Formula & Symmetry & System & Method & Result \\
\hline
Y3Al5 & Pnma & - & DFT (r2SCAN) & E_form -0.5 eV atom⁻¹ \\
SrCa3Ru4O12 & Pm & 99Ru Mössbauer effect & DFT (r2SCAN) & average isomer shift relative to Ru metal -0.32 mm/s \\
Fr2TlCl3 & R-3c & - & r2SCAN+rVV10 & average Fr Bader charge 0.86 e; average Tl Bader charge 0.73 e; average Cl Bader charge -0.82 e \\
ScZrGe4 & Amm2 & - & DFT (r2SCAN) & nearest-neighbour Ge–Ge distance 2.54 Å; Sc–Ge nearest-neighbor distance 2.78 Å; Zr–Ge nearest-neighbor distance 2.79 Å \\
C6H16CdN2O11 & C2/c & - & r2SCAN+rVV10 & ⟨V_Bader⟩(N) 13.5 Å^3; ⟨V_Bader⟩(H) 2.8 Å^3; ⟨V_Bader⟩(Cd) 14.8 Å^3; ⟨V_Bader⟩(C) 5.7 Å^3; ⟨V_Bader⟩(O) 16.8 Å^3 \\
Co7NiSi16 & Fm-3m & - & DFT (r2SCAN) & dip position in the reflection spectrum 620 nm; reflectivity at the dip 22 % \\
BaCuTe2S4 & I-42m & - & DFT (r2SCAN) & Re(ε) at 633 nm -2.2; imaginary part of the dielectric constant at a wavelength of 633 nm 6.5 \\
GdRuB2 & Pnma & - & DFT (r2SCAN) & site-projected magnetic moment of Gd 6.98 μ_B; site-projected magnetic moment of Ru -0.33 μ_B; site-projected magnetic moment of B -0.05 μ_B \\
Mg4RhPtSi2 & P-6m2 & - & DFT (r2SCAN) & Re(ε) at 633 nm 6.0; imaginary part of the dielectric constant at a wavelength of 633 nm 15 \\
RbSrVS4 & P21/m & - & r2SCAN+rVV10 shifted to the HSE06 gap & n(589 nm) at 32° from c 2.44; 589 nm refractive index along an indicatrix axis inclined at 14° to a 2.56; real part of the refractive index for E ∥ b at 589 nm 2.59 \\
Zr4CoN2 & Cmcm & - & DFT (r2SCAN) & magnetization M 0.0 Bohr magnetons per atom \\
Cu2NiF5 & Cmcm & - & r2SCAN+U & electronic DOS at the Fermi energy 0.32 per eV per atom \\